| Crystal | Symmetry | Functional | Remark | Result | experiment |
|---|---|---|---|---|---|
| Ti5Ni4In | P4/m | DFT (r2SCAN) | - | N(EF) 0.78 per eV per atom | - |
| CaPd6Cu6 | No. 71 | DFT (r2SCAN) | - | width of the hyperbolic region 0.00 eV; mean imaginary dielectric constant ε₂ due to interband transitions at wavelengths of 800 to 2500 nm 29 | - |
| V6FeRu | No. 200 | DFT (r2SCAN) | - | cell volume per atom 13.0 Å³/atom | - |
| VMoB3 | Cmcm | DFT (r2SCAN) | metallic, and in good metals electrons carry most of the heat | Pugh ratio (K/G) 1.42; longitudinal sound velocity 9.40 km/s; transverse speed of sound 5.67 km/s; average speed of sound 6.27 km/s; Debye temperature θD 904 K; κph,min 2.7 W m⁻¹ K⁻¹ | - |
| Nb8Ga | No. 69 | DFT (r2SCAN) | - | Nb 4d orbital occupancy per atom 4.2; niobium 4d band centre (filled states only, Fermi level at zero) -1.75 eV; Ga 4s orbital occupancy per atom 1.1; gallium 4s band centre (filled states only, Fermi level at zero) -6.99 eV; Ga 4p orbital occupancy per atom 2.3; gallium 4p band centre (filled states only, Fermi level at zero) -2.74 eV | - |
| ScPt | No. 63 | DFT (r2SCAN) | - | Sc 3d orbital occupancy per atom 1.8; scandium 3d band centre (filled states only, Fermi level at zero) -2.61 eV; Pt 5d orbital occupancy per atom 9.1; platinum 5d band centre (filled states only, Fermi level at zero) -3.61 eV | - |
| Co3NiGa4 | P4/mmm | DFT (r2SCAN) | - | mean Co Bader volume 12.0 Å³; mean Ni Bader volume 12.0 Å³; mean Ga Bader volume 11.6 Å³ | - |
| Ca4Ga2N | No. 141 | DFT (r2SCAN) | - | CIELAB lightness L* 74; CIELAB a* 0.00; color parameter b* 1; chroma (C*ab) 1 | - |
| La2SiO5 | P21/c | r2SCAN shifted to the HSE06 gap | - | 589 nm refractive index along an indicatrix axis inclined at 25° to a 1.87; n (λ = 589 nm, E at 26° to c) 1.88; RI at 589 nm (along b) 1.91 | refractive index 1.855 (at 589 nm, middle principal value) |
| CsNa2Si17 | Fd-3m | DFT (r2SCAN) | - | K0 81 GPa | - |
| VFe6Si | No. 123 | DFT (r2SCAN) | - | cell volume per atom 11.6 Å³/atom | - |
| Ag4Zn5Ga2 | P2/m | DFT (r2SCAN) | - | calculated energy gap 0.00 eV | - |